DFT-LDA run on hafnium trisulfide (P2₁/m, no. 11), isolated sheet, number of layers: 1 finished: ionization energy = 6.1 eV
optB88-vdW run on InSb₃Se₃Te₃, isolated sheet finished: calculated maximum gap around the Fermi energy = 0.515 eV, calculated energy gap between occupied and unoccupied states = 0.515 eV